First-principles data

Task: estimate the RPBE result for the KCdSb (100) surface in P4/nmm (film 7.2 angstroms in thickness).
Answer: EA 2.74 eV

Q: What does PBEsol give for the MgCdZnTe₃ (10-10) surface in P6₃mc (film 7.7 angstroms in thickness)?
A: The surface energy per unit area is 0.26 J/m2.

Task: estimate the PBEsol result for FeBiI in Pmn2₁ (remark: doubtful).
Answer: D(E) averaged from about 0.2 eV below to about 0.2 eV above E_F 0.726 states/eV per atom

Task: estimate the LDA result for ordered Hf₀.₄Zr₀.₂Ti₀.₄N in Imm2.
Answer: mean atomic volume 10.5 A^3/atom

Q: What does r2SCAN+SOC give for the point defect Bi_Ta (site 2 of 2) in TaWN₂ in Pmm2 (1/6 substitution)?
A: The D(E) averaged from about 0.4 eV below to about 0.4 eV above E_F is 0.324 states/eV per atom.

Q: What does PBE give for ordered AgInSe₁.₅S₀.₅ in C2?
A: The ΔH_mix relative to AgInSe₂ (I-42d) and AgInS₂ (I-42d) is 2.119 meV atom⁻¹.

Task: estimate the r2SCAN result for ordered Cs₀.₂₅Rb₀.₇₅F in Pm-3m (remark: doubtful).
Answer: hole effective mass m_h* harmonically averaged over directions 1.690 m_e

Q: What does PBEsol give for TiCoNiSi₆ in P3m1?
A: The D(E) averaged from about 0.4 eV below to about 0.4 eV above E_F is 0.283 states/eV per atom.

Task: estimate the LDA result for the chalcopyrite CuGaSe₂ (110) surface in I-42d (film 5.9 angstroms in thickness).
Answer: average nearest-neighbor distance 2.337 angstrom, extent of the slab's atomic coordinates along the surface normal 4.489 angstrom and shortest interatomic contact 2.305 angstrom

Task: estimate the PBE+D3(BJ) result for Sb substituting for W (site 2 of 2) in W2Mo2S7Se in Cm (1 in 4).
Answer: a-axis length 24.76 angstrom, b-axis lattice constant 3.254 angstrom, unit cell dimension c 5.633 angstrom, mean dopant-site bond length (CN = 6) 2.540 angstrom and per-atom volume change ΔV/V_0 4.161 %

Q: What does PBEsol give for the (11-20) surface of Cd2HgSeTe2 in P3m1 (6.8 Å film)?
A: The calculated band gap is 1.17 eV.

Task: estimate the AM05 result for the point defect Sn_Bi in Na₃BiO₄ in P2/c (1/4 substitution) (remark: doubtful: it includes the strain energy of another functional's geometry).
Answer: substitution energy E_sub -0.54 eV

Task: estimate the r2SCAN result for the CoNiGeSi (100) surface in P2₁ (film 9.2 angstroms in thickness).
Answer: work function φ 4.79 eV

Q: What does PBEsol give for In₂AlGa₃Sb₂As₄ in C2?
A: The ΔH_mix relative to InAl₂SbAs₂ (Imm2) and InGa₂SbAs₂ (Imm2) is 7.290 meV atom⁻¹.

Q: What does PBE give for the Ni₂B (100) surface in I4/mcm (film 5.0 angstroms in thickness)?
A: The work function φ is 4.35 eV.

Task: estimate the HSE06@PBE result for a two-dimensional (2D) nanosheet of ordered Hf₀.₇₅Zr₀.₂₅S₂ in P2/m (2-layer slab).
Answer: EA 4.88 eV